Relaxed structures from a DFT study of the aqueous cleavage of the Si-Si bond of Si(OH)F-Si on an edge of a ten-atom cage cut from silicon and capped with H, as on a (100) face (a cluster model of silicon) by acid hydrolysis with H3O⁺; 3 further explicit waters

They can include metastable forms and fragments. Learned potentials proposed many of the starting structures.

The reactants' complex (1 F, 24 H, 5 O and 10 Si atoms, charge +1, singlet), relaxed in B3LYP-D4 in a continuum of water:
40
pbc="F F F"
O -2.221 -0.83 -0.878
Si -1.762 0.637 -0.285
F -3.022 1.662 -0.524
Si 0.091 1.517 -1.437
Si 1.932 0.127 -0.999
Si 2.331 0.028 1.312
Si 2.742 2.196 2.117
Si 0.875 3.562 1.713
Si 0.5 3.673 -0.604
Si -1.003 2.665 2.804
Si -1.418 0.485 2.032
Si 0.469 -0.851 2.439
O -2.019 -3.267 0.271
O 0.268 -3.832 -0.563
O -1.699 -1.401 -3.438
O 0.256 -3.283 -3.012
H -2.173 -2.35 -0.075
H -0.204 1.553 -2.899
H 1.675 -1.237 -1.535
H 3.135 0.674 -1.685
H 3.516 -0.841 1.57
H 3.938 2.769 1.44
H 3.021 2.142 3.579
H 1.135 4.934 2.235
H 1.697 4.252 -1.274
H -0.665 4.553 -0.895
H -0.755 2.633 4.272
H -2.195 3.522 2.555
H -2.63 -0.09 2.684
H 0.742 -0.868 3.903
H 0.215 -2.25 2.002
H -0.688 -3.598 -0.172
H -0.429 -2.595 -3.202
H -2.045 -3.191 1.238
H 0.28 -3.58 -1.587
H 0.917 -3.263 -0.111
H -2.453 -1.725 -3.957
H -1.377 -0.619 -3.918
H -2.08 -1.031 -1.846
H 1.102 -2.882 -3.269

The products' complex (1 F, 24 H, 5 O and 10 Si atoms, charge +1, singlet), relaxed in B3LYP-D4 in a continuum of water:
40
pbc="F F F"
O -0.79 -1.562 1.948
Si -0.979 -2.448 0.608
F -1.699 -3.848 1.02
Si -2.356 -1.406 -0.963
Si -1.137 -0.619 -2.823
Si -0.513 1.652 -2.831
Si -2.179 2.998 -1.871
Si -2.581 2.288 0.33
Si -3.637 0.199 0.178
Si -0.601 2.317 1.598
Si 1.249 1.333 0.54
Si 1.491 2.049 -1.675
O 1.556 -1.345 3.348
O 2.783 -2.372 1.294
O 0.529 -2.873 0.061
O 4.278 -0.768 -0.016
H 0.044 -1.512 2.477
H -3.265 -2.476 -1.465
H 0.067 -1.478 -2.997
H -2.013 -0.835 -4.009
H -0.327 2.034 -4.262
H -1.731 4.418 -1.891
H -3.441 2.902 -2.657
H -3.546 3.225 0.98
H -3.979 -0.334 1.524
H -4.91 0.398 -0.57
H -0.271 3.749 1.85
H -0.835 1.672 2.92
H 2.473 1.611 1.341
H 2.614 1.308 -2.315
H 1.802 3.504 -1.735
H 1.619 -1.874 4.16
H 1.763 -0.433 3.613
H 2.427 -1.921 2.127
H 3.372 -1.714 0.761
H 1.964 -2.588 0.747
H 1.067 -0.135 0.477
H 0.619 -3.412 -0.742
H 5.149 -1.161 -0.187
H 3.924 -0.544 -0.893

An intermediate (1 F, 24 H, 5 O and 10 Si atoms, charge +1, singlet), relaxed in B3LYP-D4 in a continuum of water:
40
pbc="F F F"
O -1.473 2.532 -0.398
Si -0.528 1.301 0.324
F -0.294 2.274 1.72
Si 1.768 1.019 -0.116
Si 2.823 0.936 1.979
Si 1.889 -0.798 3.265
Si 2.261 -2.827 2.141
Si 1.201 -2.781 0.046
Si 2.148 -1.029 -1.199
Si -1.107 -2.521 0.402
Si -1.511 -0.487 1.499
Si -0.429 -0.558 3.582
O -3.498 -0.052 -1.818
O -0.006 1.505 -3.702
O -0.919 0.298 -1.406
O -1.796 3.118 -2.799
H -1.578 3.317 0.164
H 2.315 2.146 -0.929
H 4.278 0.655 1.819
H 2.696 2.237 2.692
H 2.567 -0.844 4.595
H 1.732 -3.959 2.954
H 3.725 -3.046 1.962
H 1.45 -4.075 -0.657
H 1.606 -1.017 -2.585
H 3.614 -1.281 -1.3
H -1.853 -2.605 -0.883
H -1.566 -3.655 1.254
H -2.977 -0.276 1.691
H -0.719 0.668 4.375
H -0.905 -1.726 4.377
H -4.011 0.512 -1.217
H -3.751 -0.959 -1.579
H 0.901 1.854 -3.71
H -0.126 1.048 -4.55
H -1.113 2.536 -3.285
H -1.896 0.159 -1.589
H -0.531 0.657 -2.24
H -1.705 2.868 -1.775
H -2.684 2.855 -3.104

An intermediate (1 F, 24 H, 5 O and 10 Si atoms, charge +1, singlet), relaxed in B3LYP-D4 in a continuum of water:
40
pbc="F F F"
O 2.08 0.29 -1.464
Si 1.693 -0.017 0.196
F 3.394 0.196 0.551
Si 1.247 1.802 1.66
Si 0.254 3.612 0.538
Si -1.884 3.058 -0.245
Si -3.231 2.475 1.589
Si -2.298 0.644 2.724
Si -0.15 1.221 3.458
Si -2.058 -1.155 1.243
Si -0.608 -0.543 -0.495
Si -1.665 1.201 -1.656
O 1.037 -3.737 -0.18
O 1.538 -1.046 -3.477
O 1.373 -3.56 -2.766
O 1.84 -1.623 0.825
H 2.995 0.593 -1.599
H 2.503 2.336 2.273
H 1.112 4.03 -0.608
H 0.166 4.778 1.465
H -2.488 4.222 -0.959
H -3.359 3.636 2.516
H -4.603 2.132 1.118
H -3.161 0.284 3.888
H -0.227 2.37 4.406
H 0.441 0.076 4.209
H -1.517 -2.326 1.993
H -3.4 -1.557 0.727
H -0.647 -1.701 -1.449
H -3.013 0.802 -2.156
H -0.862 1.593 -2.852
H 1.556 -4.479 0.179
H 0.624 -3.992 -3.215
H 1.386 -2.824 0.262
H 0.691 -0.762 -3.868
H 1.452 -2.024 -3.218
H 1.19 -3.701 -1.183
H 2.164 -4.04 -3.069
H 2.7 -1.803 1.242
H 1.733 -0.462 -2.602

An intermediate (1 F, 24 H, 5 O and 10 Si atoms, charge +1, singlet), relaxed in B3LYP-D4 in a continuum of water:
40
pbc="F F F"
O 1.392 -0.998 -1.753
Si 2.224 -1.332 -0.381
F 3.359 -2.399 -0.823
Si 0.97 -2.191 1.394
Si -1.042 -3.163 0.633
Si -3.018 -1.918 0.932
Si -2.934 -0.748 2.962
Si -1.14 0.762 2.877
Si 0.795 -0.544 3.064
Si -1.161 2.007 0.885
Si -1.178 0.674 -1.053
Si -3.266 -0.365 -0.813
O 2.217 0.268 -3.769
O 2.336 2.488 -0.604
O 1.279 2.545 -2.966
O 3.04 0.073 -0.02
H 0.48 -0.496 -1.559
H 1.825 -3.291 1.931
H -1.169 -4.446 1.384
H -0.866 -3.518 -0.804
H -4.134 -2.911 0.982
H -4.219 -0.017 3.158
H -2.768 -1.672 4.121
H -1.183 1.659 4.072
H 0.78 -1.253 4.376
H 2.03 0.287 3.022
H -2.264 3.009 1.03
H 0.088 2.846 0.95
H -1.47 1.772 -2.067
H -4.464 0.475 -0.495
H -3.638 -1.141 -2.036
H 1.909 -0.328 -2.97
H 1.794 -0.059 -4.584
H 1.628 2.731 0.032
H 2.612 1.525 -0.398
H 1.927 2.53 -1.542
H 0.308 2.48 -2.881
H 1.456 3.352 -3.479
H 1.853 1.199 -3.57
H 3.616 0.111 0.762
